According to PBE+U, FeO6RuSr3 (R-3c, #167) has a cell length a of 9.787 angstrom and a c-axis lattice parameter of 11.05 angstrom.